Zr₃Co₂Cu [P4/mmm] | EAM (force field) (remark: without LO-TO splitting) | top optical phonon 225 cm-1
K₅CuP₂ [R3̄m] | PET-OMat-S (machine-learned potential) (remark: without LO-TO splitting) | top optical phonon 317 cm-1
MgLa2Zn3Al4 [P-4m2] | HSE06 (remark: without LO-TO splitting) | top optical phonon 326 cm-1
CuVF₆ [R3̄] | CHGNet 0.3.0 (machine-learned potential) (remark: without LO-TO splitting) | top optical phonon 548 cm-1